Calculated properties

## tungsten vanadium sulfide (WVS4) [P-6m2]
DFT-LDA results
remark: doubtful: it includes the strain energy of another functional's geometry
formation energy: -1.14 eV per atom